[DFT-r2SCAN] MgNi2Al (space group P4/mmm), (110) surface, 4.1 Å film: surface energy per unit area = 1.60 J m-2
[r2SCAN+rVV10] LaSF (space group #187), (112̄0) surface plane, t_film = 16.4 Å: ionisation energy = 5.32 eV
[DFT-r2SCAN] MgCdIn₄O₈ (space group #160), neutral indium vacancy (VIn) (4-fold site), 28-atom supercell: net magnetic moment of the simulation cell (spin only) = 3 μB, largest atomic spin magnetic moment = 0.577 μB
[DD-RSH-CAM] scheelite-type BaMoO₄, zirconium at the molybdenum position (ZrMo), 1/4 substitution: calculated HOMO-LUMO gap = 4.630 eV, net magnetic moment of the simulation cell (spin only) = 2 μB, largest atomic spin magnetic moment = 0.872 μB
[r2SCAN+SOC] La₂Pd₄InSi₃ (space group #115), neutral hydrogen interstitial (Hᵢ), 30-atom cell, chemical potentials of the pure elements (remark: doubtful: it includes the strain energy of another functional's geometry): E_f = 0.22 eV
[BEEF-vdW] CoNi2Cu (space group R-3m): calculated energy gap = 0.00 eV
[HISS] Hf₃Zr₂S₈Te₂ (space group #164), neutral zirconium on the hafnium site (ZrHf) (site 2 of 2), 45-atom supercell: density of states within about 0.4 eV of the Fermi energy = 0.158 states/eV per atom
[DFT-HSE06] rock-salt ScSe (space group Fm-3m), C substituting for Se, 1 in 16: density of states within about 0.4 eV of the Fermi energy = 0.489 states/eV per atom
[DFT-PBEsol] Y₂MnNi₃Ga₄ (space group #115), neutral nickel vacancy (VNi) (5-fold site), 30-atom cell, chemical potentials of the pure elements: E_f = 0.93 eV
[DFT-HSE06] Na₂Ga₂O₂SSe (space group #6), neutral selenium vacancy (VSe), 32-atom cell, chemical potentials of the pure elements: E_f = 2.78 eV
[DFT-r2SCAN] Cd₃ZnS₃Se (space group #8), (010) surface plane, t_film = 8.1 Å: electron affinity (EA) = 3.97 eV
[DFT-PBEsol] Ba₈Ca (space group #139), (100) surface plane, t_film = 6.4 Å: density of states within about 0.2 eV of the Fermi energy = 2.359 states/eV per atom
[DFT-HSE06] YScN₂ (space group #47): calculated largest E_g near the Fermi energy = 0.999 eV, calculated HOMO-LUMO gap = 0.999 eV
[OFR2] Ti₃WMo₂B₄ (space group #38), neutral boron vacancy (VB) (site 1 of 3), 30-atom cell, chemical potentials of the pure elements (remark: doubtful: it includes the strain energy of another functional's geometry): E_f = 2.85 eV
[DFT-r2SCAN] Cu₂CoTi₃S₈ (space group #166), phosphorus at the sulfur position (PS) (next to 1 Cu and 3 Ti), 1/16 substitution: energy of substitution = 1.61 eV
[r2SCAN+D4] Mg₂InPN₄ (space group #31) (remark: doubtful): harmonic average of the effective mass of holes over crystal directions = 1.657 m0
[HISS] ZrAg₅ (space group #12), (110) surface plane, t_film = 11.0 Å: density of states within about 0.2 eV of the Fermi energy = 0.393 states/eV per atom
[DFT-PBEsol] ordered Sr₀.₅Ca₀.₅Cl₂ (space group #65): mean atomic volume = 30.2 A^3/atom
[DFT-PBEsol] Mg3PdZn (space group C2/m): density of states within about 0.2 eV of the Fermi energy = 0.297 states/eV per atom, Voigt–Reuss–Hill shear modulus = 24.49 GPa, Young's modulus (Voigt–Reuss–Hill average) = 64.97 GPa, Poisson's ratio ν_H in the Hill approximation = 0.327, longitudinal sound velocity v_l (polycrystalline) = 4.503 km/s, v_t (polycrystal) = 2.285 km/s
[DFT-PBEsol] BeZn₃Se₂S₂ (space group #35): electron band mass = 0.19 m0
[MACE-MPA-0 (machine-learned potential)] CaLa2Pt2 (space group P4/mbm), neutral Pt interstitial, 30-atom cell, from the pure elements: E_f = -0.37 eV
[DFT-r2SCAN] SrGaTaO₅ (space group #15): formation enthalpy = -2.95 eV atom⁻¹
[DFT-r2SCAN] RbLiPdF₆ (space group #149), neutral fluorine vacancy (VF), 27-atom supercell: net magnetic moment of the simulation cell (spin only) = 1 μB, largest atomic spin magnetic moment = 0.578 μB
[DFT-r2SCAN] Zr₃Rh₂AuAl₃ (space group #189), neutral aluminum vacancy (VAl), 27-atom supercell: density of states within about 0.4 eV of the Fermi energy = 0.430 states/eV per atom